Computed values

Y3NiAl3Ge2 (#189) by MS2 -> density of states within about 0.2 eV of the Fermi energy 0.485 states/eV per atom
BaLa2Ir (#160) by MACE-MPA-0 (machine-learned potential) -> incompressibility 22 GPa
ZrAlSe (#129) by DFT-HSE06 -> incompressibility 109 GPa
Sr2Ga3Ge (#25), on the lattice of Sr2Al3Ge by AM05 -> density of states within about 0.2 eV of the Fermi energy 0.350 states/eV per atom